Crystal & System & Theory & Tungsten–aluminum separation for the 4th to 6th closest neighbouring aluminum atoms [Å] & W–Al stretching force constant for the 4th to 6th nearest Al atoms [eV/Å²] \\
\hline
aluminium nitride & interstitial W atom (W_i), charge state q = 0 & r2SCAN & 2.42 & 9.4 \\